{"compound": "NaSrHgCdGeBi", "space_group": "P21/m", "method": "r2SCAN", "shear modulus G [GPa]": 22, "elastic modulus (E) [GPa]": 56}